Simulation summary

| Crystal | Symmetry | experiment | Method | Total (electronic + ionic) dielectric constant |
|---|---|---|---|---|
| bismuth orthotantalate | P2/c, monoclinic | BiTaO4 (phase not stated): static permittivity 43.5 (ceramic, microwave frequency) | r²SCAN | 49.0 |
| TlPt2Se3 | P-3m1 | - | r2SCAN+rVV10 | 23.5 |
| C-type lutetium disilicate | - | - | r²SCAN | 8.5 |
| K3TaSe2S2 | Fmm2, orthorhombic | - | r2SCAN+rVV10 | 7.0 |
| potassium triniobate | Cmcm, orthorhombic | - | r²SCAN | 16.5 |
| barium carbonate | P63mc, hexagonal | BaCO3 (Pnma): static permittivity 8.53 (291 K, at 200 kHz) | r²SCAN | 7.6 |
| Nd2UO6 | P-3m1, trigonal | - | r²SCAN | 19.3 |
| rhombohedral caesium lead fluoride | - | - | r²SCAN | 13.8 |
| tungsten(V) oxytrichloride | Imm2, orthorhombic | - | r2SCAN+rVV10 | 9.8 |
| CaAg2(CN)4 | P2/m, monoclinic | - | r²SCAN | 5.3 |
| Ca2MgPN | Ima2 | - | r²SCAN | 21.4 |
| Rb2HgTe2 | Ibam, orthorhombic | - | r²SCAN | 9.7 |
| NaBaOI | P4/nmm, tetragonal | - | r2SCAN+rVV10 | 9.4 |
| RaGa2Te4 | I422, tetragonal | - | r2SCAN+rVV10 | 11.1 |
| BaGa2SiSe6 | P1, triclinic | - | r²SCAN | 13.3 |
| low-cristobalite aluminium orthophosphate | C2221, orthorhombic | AlPO4 (phase not stated): static permittivity 3 (microwave dielectric ceramic) | r²SCAN | 3.8 |
| CdAlCl4 | P-1, triclinic | - | r2SCAN+rVV10 | 5.5 |
| Pb2(CN2)S | R-3m, rhombohedral | - | r2SCAN+rVV10 | 67.8 |
| Hg2Sb3Cl | C2/c, monoclinic | - | r2SCAN+rVV10 | 20.4 |
| TlLaF4 | P4/mmm, tetragonal | - | r²SCAN | 14.0 |
| ordered ZnSe0.5S0.5 | P-4m2, tetragonal | - | r²SCAN | 9.0 |
| cotunnite-type zirconium(IV) oxide | - | ZrO2 (phase not stated): static permittivity 25 (approximate value) | r²SCAN | 27.9 |
| ScC2O3 | P-1, triclinic | - | r2SCAN+rVV10 | 8.7 |
| disodium metasilicate | Cmc21, orthorhombic | - | r2SCAN+rVV10 | 5.0 |
| LiI3·2H2O | P1 | - | r2SCAN+rVV10 | 8.3 |
| tantalum oxide phosphate | Ama2, orthorhombic | - | r²SCAN | 14.3 |
| bismuth thiobromide | C2/m, monoclinic | - | r2SCAN+rVV10 | 34.9 |
| LaCuAsI | P-3m1, trigonal | - | r²SCAN | 12.4 |
| TlAgCdSe2 | P3m1 | - | r2SCAN+rVV10 | 21.5 |
| Cu4TiS4 | I-42m | - | r2SCAN+rVV10 | 10.1 |
| ZrTi2S6 | C2/m, monoclinic | - | r2SCAN+rVV10 | 70.8 |
| sodium tetrathiophosphate | Pmn21, orthorhombic | - | r2SCAN+rVV10 | 5.4 |